Formula  Symmetry  Case  expt.  Functional  Remark  Result
β-Si3N4  P63/m  (0001) facet, 5.9 Å film  Si3N4 (phase not stated): mean surface energy = 1.8 J/m² (clean powder)  DFT-PBEsol  doubtful: it includes the strain energy of another functional's geometry  γ_surf 2.76 J/m2
CoNi2  P-3m1  (0001) surface, 6.0 Å film  -  vdW-DF  -  net spin moment 1.06 μB/atom
La2 Ni1 O4  Fmmm  -  -  DFT-PBEsol  -  net spin moment 0.13 μB/atom
ordered NiGe0.5Si0.5  Pmc21  -  -  DFT-PBEsol  -  lattice constant a 3.390 angstrom; b-axis lattice constant 5.641 angstrom; lattice parameter c 5.221 angstrom; crystal density 7.256 g/cm^3; average nearest-neighbor distance 2.292 angstrom; average bond length from Ni to its 10 closest atoms 2.505 angstrom
Ba2 O6 Pb1 Ti1  P4mm  -  -  DFT-PBE  -  formation energy -2.41 eV/atom
Bi1 Sb3 Te6  Cm  atomically thin sheet, 2 layers  -  PBE+D3(BJ)  -  electron affinity 4.30 eV
Al1 As3 Ga2  P3m1  (11-20) facet, 4.1 Å film  -  DFT-PBE  -  electron affinity 3.62 eV
ordered Mg0.5Zn0.5O  P3m1  (11-20) facet, 4.9 Å film  -  DFT-PBE  -  γ_surf 1.14 J/m2
As1 Ga3 Sb2  P3m1  (11-20) facet, 8.5 Å film  -  DFT-PBE  -  electron affinity 3.75 eV
ordered In0.6Ga0.4P0.8As0.2  R3m  -  -  PW91  doubtful: it includes the strain energy of another functional's geometry  formation energy -0.27 eV/atom
4H-Ag  -  (10-10) facet, 5.1 Å film  Ag (Fm-3m): mean surface energy = 1.14 J/m² (crystal-vapor)  DFT-PBEsol  doubtful: it includes the strain energy of another functional's geometry  γ_surf 1.02 J/m2
Ge2 Sb1 Sc1 Te5  Cm  (010) facet, 8.9 Å film  -  DFT-r2SCAN  -  electron affinity 4.42 eV
As3 In4 N1  P-43m  -  -  DFT-PBE  -  formation energy -0.03 eV/atom
ilmenite NiTiO3  R-3  (0001) facet, 18.4 Å film  -  DFT-PBE  -  electron affinity 6.86 eV
Li1 P1 Se2  Cc  -  -  PW91  -  formation energy -0.54 eV/atom
Nb1 S2  P42/mnm  (100) facet, 12.0 Å film  -  DFT (LDA)  doubtful: it includes the strain energy of another functional's geometry  γ_surf 0.74 J/m2